Computed values

We ran HSE06 on tetragonal Ta<sub>2</sub>W<sub>5</sub>Nb (I4/mmm) and found that its bulk modulus is 281 GPa. When hexagonal hafnium(IV) telluride (P6<sub>3</sub>mc) is calculated with rVV10 (remark: without LO-TO splitting), the highest zone-center phonon is 175 cm-1.